tetragonal In3Pd4Ba2Sb [P-4m2] by r2SCAN -> unscreened plasma energy of the conduction electrons 3.79 eV, smallest principal value of unscreened ħω_p 2.24 eV, energy of the lowest-lying plasmon 10.27 eV, plasmonic FOM (−Re ε/Im ε) at 633 nm 1.1, solar absorptance at zero transmittance 36 %, visible transmittance T_vis at a film thickness of 10 nm 43 %
tetragonal Al2Cu2PdNiZr2 [P-4m2] by r2SCAN -> unscreened plasma energy of the conduction electrons 3.52 eV, smallest principal value of unscreened ħω_p 3.45 eV, energy of the lowest-lying plasmon 15.08 eV, solar absorptance at zero transmittance 48 %, visible transmittance T_vis at a film thickness of 10 nm 34 %, spectral width of the hyperbolic regime 0.00 eV
La6RuZn5 [Immm] by r2SCAN -> unscreened plasma energy of the conduction electrons 3.06 eV, smallest principal value of unscreened ħω_p 2.86 eV, energy of the lowest-lying plasmon 11.82 eV, plasmonic FOM (−Re ε/Im ε) at 633 nm 0.11, solar absorptance at zero transmittance 38 %, visible transmittance T_vis at a film thickness of 10 nm 20 %
tetragonal Al2Ru2LaB [P4/mmm] by r2SCAN -> unscreened plasma energy of the conduction electrons 3.06 eV, smallest principal value of unscreened ħω_p 2.76 eV, energy of the lowest-lying plasmon 14.82 eV, solar absorptance at zero transmittance 51 %, visible transmittance T_vis at a film thickness of 10 nm 34 %, spectral width of the hyperbolic regime 0.00 eV
cubic Ga2Mn6CN [Fm-3m] by r2SCAN -> unscreened plasma energy of the conduction electrons 1.72 eV, energy of the lowest-lying plasmon 15.52 eV, solar absorptance at zero transmittance 47 %, visible transmittance T_vis at a film thickness of 10 nm 20 %, average imaginary part of the interband relative permittivity (800–2500 nm) 30
MgPd2Zn5 [Pbam] by r2SCAN -> unscreened plasma energy of the conduction electrons 7.78 eV, smallest principal value of unscreened ħω_p 7.55 eV, energy of the lowest-lying plasmon 13.05 eV, plasmonic FOM (−Re ε/Im ε) at 633 nm 0.99, solar absorptance at zero transmittance 22 %, visible transmittance T_vis at a film thickness of 10 nm 34 %
ScNbZn6 [P4/mmm] by r2SCAN -> unscreened plasma energy of the conduction electrons 3.67 eV, smallest principal value of unscreened ħω_p 2.34 eV, energy of the lowest-lying plasmon 14.43 eV, plasmonic FOM (−Re ε/Im ε) at 633 nm 0.42, solar absorptance at zero transmittance 43 %, visible transmittance T_vis at a film thickness of 10 nm 38 %
tetragonal GaZnPt2Sr [I-4m2] by r2SCAN -> unscreened plasma energy of the conduction electrons 5.59 eV, smallest principal value of unscreened ħω_p 5.18 eV, energy of the lowest-lying plasmon 12.72 eV, plasmonic FOM (−Re ε/Im ε) at 633 nm 0.43, solar absorptance at zero transmittance 37 %, visible transmittance T_vis at a film thickness of 10 nm 36 %
tetragonal Cu3Mg5 [P4/mmm] by r2SCAN -> unscreened plasma energy of the conduction electrons 7.48 eV, smallest principal value of unscreened ħω_p 7.09 eV, energy of the lowest-lying plasmon 11.90 eV, plasmonic FOM (−Re ε/Im ε) at 633 nm 1.4, solar absorptance at zero transmittance 19 %, visible transmittance T_vis at a film thickness of 10 nm 21 %
orthorhombic Ru3W [Imm2] by r2SCAN -> unscreened plasma energy of the conduction electrons 6.50 eV, smallest principal value of unscreened ħω_p 6.03 eV, energy of the lowest-lying plasmon 10.85 eV, solar absorptance at zero transmittance 31 %, visible transmittance T_vis at a film thickness of 10 nm 9 %, spectral width of the hyperbolic regime 0.00 eV
tetragonal MoHf4Ge3 [I4/mcm] by r2SCAN -> unscreened plasma energy of the conduction electrons 2.84 eV, smallest principal value of unscreened ħω_p 2.52 eV, energy of the lowest-lying plasmon 19.18 eV, solar absorptance at zero transmittance 47 %, visible transmittance T_vis at a film thickness of 10 nm 28 %, spectral width of the hyperbolic regime 0.00 eV
Pt2TeSe [R3m] by r2SCAN+rVV10 -> unscreened plasma energy of the conduction electrons 5.94 eV, smallest principal value of unscreened ħω_p 4.73 eV, energy of the lowest-lying plasmon 15.84 eV, solar absorptance at zero transmittance 38 %, visible transmittance T_vis at a film thickness of 10 nm 20 %, spectral width of the hyperbolic regime 0.00 eV
La5Ga4 [C2/m] by r2SCAN -> unscreened plasma energy of the conduction electrons 1.96 eV, smallest principal value of unscreened ħω_p 1.53 eV, energy of the lowest-lying plasmon 12.23 eV, plasmonic FOM (−Re ε/Im ε) at 633 nm 0.15, solar absorptance at zero transmittance 41 %, visible transmittance T_vis at a film thickness of 10 nm 23 %
rhombohedral Sn3Ag3Ca [R-3] by r2SCAN -> unscreened plasma energy of the conduction electrons 2.56 eV, smallest principal value of unscreened ħω_p 2.32 eV, energy of the lowest-lying plasmon 11.46 eV, plasmonic FOM (−Re ε/Im ε) at 633 nm 0.32, solar absorptance at zero transmittance 35 %, visible transmittance T_vis at a film thickness of 10 nm 18 %
LiWPt6 [P4/mmm] by r2SCAN -> unscreened plasma energy of the conduction electrons 3.52 eV, smallest principal value of unscreened ħω_p 2.91 eV, solar absorptance at zero transmittance 36 %, visible transmittance T_vis at a film thickness of 10 nm 10 %, spectral width of the hyperbolic regime 0.00 eV, average imaginary part of the interband relative permittivity (800–2500 nm) 51
tetragonal Co2BaAsP [I4mm] by r2SCAN -> unscreened plasma energy of the conduction electrons 4.01 eV, smallest principal value of unscreened ħω_p 2.37 eV, energy of the lowest-lying plasmon 12.82 eV, solar absorptance at zero transmittance 52 %, visible transmittance T_vis at a film thickness of 10 nm 41 %, spectral width of the hyperbolic regime 0.00 eV
tetragonal In4NbMg2 [I4/mmm] by r2SCAN -> unscreened plasma energy of the conduction electrons 4.75 eV, smallest principal value of unscreened ħω_p 4.20 eV, energy of the lowest-lying plasmon 12.47 eV, solar absorptance at zero transmittance 44 %, visible transmittance T_vis at a film thickness of 10 nm 21 %, spectral width of the hyperbolic regime 0.00 eV
monoclinic GaZn3Cu2 [C2/m] by r2SCAN -> unscreened plasma energy of the conduction electrons 7.40 eV, smallest principal value of unscreened ħω_p 6.14 eV, energy of the lowest-lying plasmon 13.60 eV, plasmonic FOM (−Re ε/Im ε) at 633 nm 0.24, solar absorptance at zero transmittance 28 %, visible transmittance T_vis at a film thickness of 10 nm 16 %
tetragonal Ga2Ir4FeMn [P4/mmm] by r2SCAN -> unscreened plasma energy of the conduction electrons 3.83 eV, smallest principal value of unscreened ħω_p 3.76 eV, energy of the lowest-lying plasmon 20.41 eV, solar absorptance at zero transmittance 49 %, visible transmittance T_vis at a film thickness of 10 nm 19 %, spectral width of the hyperbolic regime 0.00 eV
Cu2Sb-type FeMnAs by r2SCAN -> unscreened plasma energy of the conduction electrons 2.56 eV, smallest principal value of unscreened ħω_p 1.59 eV, energy of the lowest-lying plasmon 18.26 eV, solar absorptance at zero transmittance 48 %, visible transmittance T_vis at a film thickness of 10 nm 24 %, spectral width of the hyperbolic regime 0.00 eV
Sr2In5Sn [I4mm] by r2SCAN -> unscreened plasma energy of the conduction electrons 4.03 eV, smallest principal value of unscreened ħω_p 3.83 eV, energy of the lowest-lying plasmon 11.20 eV, plasmonic FOM (−Re ε/Im ε) at 633 nm 0.43, solar absorptance at zero transmittance 37 %, visible transmittance T_vis at a film thickness of 10 nm 23 %
NbAl [P21/m] by r2SCAN -> unscreened plasma energy of the conduction electrons 4.48 eV, smallest principal value of unscreened ħω_p 3.69 eV, energy of the lowest-lying plasmon 17.67 eV, solar absorptance at zero transmittance 43 %, visible transmittance T_vis at a film thickness of 10 nm 21 %, spectral width of the hyperbolic regime 0.00 eV
monoclinic Ga2Ru3Sc2 [C2/m] by r2SCAN -> unscreened plasma energy of the conduction electrons 2.43 eV, smallest principal value of unscreened ħω_p 2.23 eV, energy of the lowest-lying plasmon 15.20 eV, solar absorptance at zero transmittance 44 %, visible transmittance T_vis at a film thickness of 10 nm 21 %, spectral width of the hyperbolic regime 0.00 eV
L21 InZrAu2 by r2SCAN -> unscreened plasma energy of the conduction electrons 5.30 eV, energy of the lowest-lying plasmon 12.46 eV, plasmonic FOM (−Re ε/Im ε) at 633 nm 0.05, solar absorptance at zero transmittance 42 %, visible transmittance T_vis at a film thickness of 10 nm 20 %, average imaginary part of the interband relative permittivity (800–2500 nm) 19